Within DFT (PBEsol), a (110)-oriented surface of HfIrSn (F-43m) (film 11.1 angstroms in thickness) is found to have a surface formation energy of 1.7 J m-2. In the lab, Fe2O3 (hematite, R-3c) shows a band gap of 2.1 eV (n-type). The (11-20) surface of α-Fe2O3 (R-3c) (9.4 Å film) was studied in AM05, where its calculated electronic band gap equals 0.0 eV. The point defect Al_Zn (site 1 of 4) in Ir2AgZn9 (P4/mmm) (1 of 36 replaced) was studied in DFT (r2SCAN), where its DOS near EF (about ±0.4 eV) equals 0.275 states/eV per atom. The neutral point defect Va_As (site 2 of 3) in Al6PAs3Sb2 (Pm) (24-atom simulation cell) was studied in WC (remark: doubtful), where its total magnetic moment per cell equals 0.296 μB and its highest spin moment of any atom equals 0.023 μB.